Computed values

Task: estimate the r2SCAN meta-GGA result for Hf2Zr4Ga3C3 (space group C2/c).
Answer: average Bader charge of Hf 1.66 e, average Bader charge of Zr 1.66 e, average Bader charge of Ga -1.10 e and average Bader charge of C -2.22 e

Q: What does r2SCAN+rVV10 give for NbSe2Cl2 (space group P-1)?
A: The average Bader charge of Nb is 1.74 e, the average Bader charge of Se is -0.24 e and the average Bader charge of Cl is -0.63 e.

Task: estimate the r2SCAN meta-GGA result for Na2LaBiO4 (space group P2/m).
Answer: average Bader charge of Na 0.87 e, average Bader charge of La 2.03 e, average Bader charge of Bi 1.77 e and average Bader charge of O -1.38 e

Q: What does r2SCAN+rVV10 give for InTi3Se6 (space group R-3)?
A: The average Bader charge of In is 0.75 e, the average Bader charge of Ti is 1.68 e and the average Bader charge of Se is -0.97 e.